| formula | symmetry | system | method | remark | result |
|---|---|---|---|---|---|
| gaseous HfH2Cl⁻ | - | singlet, anion of: chlorodihydridohafnium | B2GP-PLYP-D3(BJ)//ωB97X-D3(BJ) | - | ΔE_elec(triplet − singlet) 0.21 eV |
| clean silicon (001) 2×1 surface with one antimony atom in the nearest like top-layer site not bonded to the site | - | reaction AsH3(g) → AsH2* + H* (dissociative adsorption) at the two atoms of one dimer (bare Si and bare Si), 2.36 nm² supercell | transition-state theory on rev-vdW-DF2//r²SCAN+rVV10 | r2SCAN+rVV10 missed its lab check on barriers | log10 of the reaction rate per free site in s⁻¹ from the gas at 1 Torr and 400 °C 4.0; log10 of the reaction rate per free site in s⁻¹ from the gas at 1 Torr and 600 °C 3.7; log10 of the reaction rate per free site in s⁻¹ from the gas at 1 Torr and 800 °C 3.5; log10 of the reaction rate per free site in s⁻¹ from the gas at 1 Torr and 1000 °C 3.5; log10 k (s⁻¹) for barrier crossing from the adsorbed state, 400 °C 9.2; log10 k (s⁻¹) for barrier crossing from the adsorbed state, 600 °C 10.0 |
| Al_2/α-cristobalite SiO2(101) with 4.9 single Si–OH groups per nm² | - | prior to any reaction with the substrate | rev-vdW-DF2 | the same calculation in r2SCAN+rVV10 missed its lab check | energy of the heaped or upright form less the flat-lying form 0.12 eV |
| IGZO | P2/m | Co substitutional on Ga, ordered cation arrangement, net magnetization 4 μB (q = 0), 3 μB (q = -1) | DD-r²SCAN | - | mass-weighted lattice relaxation ΔQ between the 0 and -1 charge states 2.36 amu^½ Å; largest shift in atomic position between the relaxed 0 and -1 charge states 0.17 angstrom |
| B4 zinc oxide | - | N substitutional on O, net magnetization 2 μB (q = +3), 1 μB (q = +2) | r²SCAN | one charge is never the lowest (negative U); one charge would lose its carrier to a band; from an extrapolated curve; such barriers missed their lab check, and real ones can be far lower | E_b,n (classical, CC diagram, q = +3 before capture) 0.02 eV; Marcus barrier for electron capture in charge state +3 0.04 eV; hole capture barrier from Marcus theory (initial charge state +2) 0.30 eV |
| strontium-doped HfO2 in the polar Pca2_1 phase, Sr on 3.12% of cation sites with compensating V_O on 1.56% of O sites | - | ε = 0% (biaxial), (001) film, Hf31SrO63 SQS supercell, uniform P reversal along the tetragonal-mediated path | r²SCAN+rVV10 | the tetragonal structure is distorted | transition-state cell volume normalised by the number of cation sites 33.44 Å3; theoretical VBM–CBM gap (at the transition state) 4.61 eV |
| bond scission of adsorbed AlHBr that gives AlBr* and H* on molybdenum (110) | - | - | RPBE//rev-vdW-DF2 | this method puts whole depositions too far uphill; a bond is so stretched that an adsorbate may be little more than its pieces | Δ_rE for separately adsorbed species -0.55 eV |
| dissociative electron attachment to gas-phase ScOBr yielding O⁻ and ScBr | - | - | r²SCAN-D4//ωB97X-D3(BJ) | not checked against measurements; a ground state's spin is unsure | E_th (thermochemical, 0 K) 5.75 eV |
| reaction SnF4(PH3)(g) + e⁻ → SnF3(PH3)⁺(g) + F(g) + 2e⁻ | - | - | r²SCAN-D4//ωB97X-D3(BJ) | not checked against measurements | E_th (thermochemical, 0 K) 12.41 eV |
| Si(100)-(2×1):H,OH with one of each on every dimer and all OH along the same edge of the row | - | Ta atom (bonded to 5 N, and to O of the surface) of intact adsorbed Ta(NMe2)5, surface coverage 0.85 nm⁻² | r²SCAN ΔSCF on r²SCAN+rVV10 geometries | its lab check passed, but had no case like this; its calibration, in a metal, may not carry over; less sure for a transition metal in a compound | Ta 4f7/2 BE (vs. E_vac of the adsorbate-free surface, one-point calibration to experiment) 28.96 eV |
| oxidation of the Ge–H bond in the Ge cluster model Ge(GeH3)2(OH)-H by H2O2 in aqueous solution | - | one-step oxidation, [etchant] = 1 M, 3 extra explicit H2O | LC-ωPBE-D3(BJ)/SMD//B3LYP-D4 | this method missed its lab check; the change with temperature is unreliable; B3LYP-D4 and ωB97M-V disagree, so the saddle may be misplaced; ωB97M-V's barriers for Ge and SiGe are far above those from measured etch rates | log10(k_Eyring/s⁻¹) per bond at 80 °C with 1 mol/L etchant -14.8 |
| gas-phase reaction CH2CHCHCCH2 → CH2CCHCCH + H2 | - | - | r²SCAN+rVV10//PBE0-D3(BJ) | the same calculation in ωB97M-V missed its lab check on main-group barriers | Eyring activation enthalpy at 298 K (single step) 328.7 kJ mol⁻¹ |
| ZrF4 (bulk) | C2/c | etch reaction ZrF4(s) + 2 HCl(g) → ZrF2Cl2(g) + 2 HF(g) | rev-vdW-DF2//r²SCAN+rVV10 | only r2SCAN+rVV10 has a lab check's verdict | energy of the overall reaction per atom removed 2.35 eV |
| SiC | P63mc | Te on Si's site at the single Shockley stacking fault (3,1) on (0001), 4H polytype, Zhdanov numbers counted towards the Si face, charge 0 | r²SCAN (VASP) | - | relaxation volume at a bulk-like site far from the fault plane 11.0 Å3 |
| β-silicon nitride | P6_3/m | Ge substitutional on Si complexed with a vacant N site, 3-fold Si-coordinated N site, mean distance 1.73 Å, total magnetic moment 1 μB for q = 0 and 0 μB for q = -1, metastable configuration for q = -1 | r²SCAN | this method missed its lab check | charge-state transition level (0/-1) referenced to the VBM 2.43 eV; charge-state transition level (0/-1) under the CBM 2.56 eV |
| rhodium silicide | Pnma | Cl interstitial | RPBE | not checked against measurements; a host atom left its site as it relaxed; may not be converged with the cell's size; may depend on the cell's size | ΔE_f relative to the most stable Cl site (Rh-rich limit set by E_f = 0 for a native defect) 4.21 eV; ΔE_f relative to the most stable Cl site (Si-rich limit set by E_f = 0 for a native defect) 3.06 eV; formation energy relative to the most stable Cl site, at the midpoint of the chemical potential range 2.80 eV |
| thermally activated (plasma-free) ALD of TaSi2 on TaSi2(10-12) with Si termination, half-cycles in the order Ta(CH3O)5, SiH4 | - | doses: 10 Pa for 2 s then 100 Pa for 10 s, with 5 s purges | a mean-field microkinetic model on RPBE//rev-vdW-DF2 (worse than guessing on published processes) | this model missed its lab check; growth from the precursor alone may be false; the model has no sink for the precursor's carbon, so any that stays limits growth; saturation is unsure, as dense layers rebuild the surface; no growth of TaSi2; that may be false, as this functional puts deposition too far uphill | net growth per cycle of silicon at a deposition temperature of 400 °C 0.00 atoms/nm²; net growth per cycle of tantalum at a deposition temperature of 400 °C 0.00 atoms/nm² |
| monoclinic (P21/c) Hf0.5Zr0.5O2 | - | clamped to the polar phase's (011) plane at 0% biaxial strain, in its own lowest orientation, one quasi-random Hf16Zr16O64 cell | LDA | not checked against measurements | shortest axis of the pseudocubic unit cell 5.057 angstrom; intermediate edge length of the pseudocubic cell 5.198 angstrom; longest cell edge in the pseudocubic setting 5.343 angstrom |
| N2H4 adsorbed on Ru(0001) with an O precoverage of 9.8 nm⁻² | - | supercell area of 1.02 nm² | rev-vdW-DF2 | this method missed its lab check on clean surfaces | adsorption energy E_ads (negative = bound) -1.99 eV; ΔE_ads relative to the clean surface (positive = weaker adsorption) -0.26 eV |
| dissociation of SiI2OCH(CH2N(CH3)2)(CH3)* into SiIOCH(CH2N(CH3)2)(CH3)* and I* on Ni-terminated δ-Ni2Si(100) (cell axes b < a < c) | - | - | r²SCAN+rVV10//rev-vdW-DF2 | not checked against measurements | Δ_rE for separately adsorbed species -0.48 eV |
| Ir(CH2CHCH2)(CO)3_ads on iridium (211) | - | - | RPBE//rev-vdW-DF2 | the same calculation in rev-vdW-DF2 missed its lab check; some starts fell apart, so it may be short-lived | adsorption energy E_ads (negative = bound) -1.72 eV; formation energy referenced to solid Ir and gas-phase CH4, H2O and H2 8.20 eV |
| iodine–platinum neutral-atom pair in isolation | - | lowest-energy electronic state found | scalar-relativistic r²SCAN | - | energy gap between the two lowest electronic configurations found at 1.2 Å 0.94 eV; energy gap between the two lowest electronic configurations found at 1.3 Å 0.81 eV; energy gap between the two lowest electronic configurations found at 2.2 Å 0.55 eV |
| free-standing (101) slab of polar orthorhombic (Pca21) HfO2 with 8 cation layers | - | bulk P along [001], 1 surface oxygen per face per 36 Å² cell replaced, each by 2 fluorine atoms | r²SCAN+rVV10 | the same calculation in HSE06 missed its lab check; it may have no barrier to the lower form; only metastable; the k-mesh can miss a band edge | ionisation energy I from bulk E_v at the surface with positive bound charge 7.44 eV; ionization energy from the bulk VBM at the negative polar surface 9.79 eV |
| Mg(NH2)⁻ formation by electron attachment to gas-phase MgF(NH2) with loss of a neutral fluorine atom | - | - | ωB97M-V//ωB97X-D3(BJ) | not checked against measurements | E_th (thermochemical, 0 K) 5.04 eV |